Computed values

| formula | symmetry | case | method | result |
|---|---|---|---|---|
| Al₄Cu₅Ta | P4/mmm | - | r2SCAN | formation energy -0.2 eV/atom |
| F₆K₂LaNa | I4/m | - | PBEsol | density 3.330 g/cm³; mean distance to the nearest neighbour 2.373 Å; lattice constant a 6.232 Å; lattice constant c 9.093 Å; mean distance from the K site to its 8 nearest neighbours 2.927 Å |
| BiLu₂O₂ | I4/mmm | under 8 GPa pressure | HSE06 | density of states within about 0.2 eV of the Fermi level 0.084 states/eV per atom |
| C₂GaInO₂Y₂ | P3m1 | - | r2SCAN | elastic Debye temperature 502.2 K |
| GeO₈SiZn₄ | C2/m | - | HSE06 | formation energy -1.8 eV/atom |
| Pd₅SiTi | P4/mmm | - | optB88-vdW | elastic constant C33 262.4 GPa; elastic constant C44 70.95 GPa; Poisson's ratio (Hill average) 0.323; longitudinal speed of sound in a polycrystal 5.322 km/s; transverse speed of sound in a polycrystal 2.721 km/s; elastic Debye temperature 364.9 K |
| BeSnPAs | I212121 | - | PET-OMat-S (machine-learned potential) | volume 21 Å³/atom |
| Zr2W3TiC6 | P4mm | - | BLYP | density of states within about 0.4 eV of the Fermi level 0.398 states/eV per atom |